First-principles data

Crystal  Case  Theory  Remark  Transition-state energy relative to the adsorbed reactant [eV]
*HCOOH → *HCOO + *H on Mo(110) predosed with oxygen to 6.2 atoms nm⁻²  1.12 nm² cell  RPBE//rev-vdW-DF2  the layer rearranges into a higher form than its reference, and a lower one may exist; the barrier may be too high, as the path starts above the reactants' lowest state  0.22
CH2C(C)CH2* dissociation into CH2CC* and CH2* on Ru(10-11)  -  optB88-vdW//rev-vdW-DF2  the same calculation in rev-vdW-DF2 missed its lab check  0.82
dissociation of adsorbed SiBrCl into SiCl* and Br* on Si-terminated t-MoSi2(112) (tetragonal)  -  r2SCAN+rVV10//rev-vdW-DF2  the same calculation in rev-vdW-DF2 missed its lab check  0.22
c-C5H5(a) → c-[CCHCHCHCH](a) + H(a) on Rh(211)  -  r2SCAN+rVV10//rev-vdW-DF2  the same calculation in rev-vdW-DF2 missed its lab check; the slab's lower magnetic state isn't used  0.64